1. tetragonal Hf₂ZrTiPd₄Ge₈ [#107]: vdW-DF2 (remark: doubtful: it includes the strain energy of another functional's geometry) ΔE_mix vs. P4mm HfTiPd₂Ge₄ and P4mm HfZrPd₂Ge₄ 3.670 meV per atom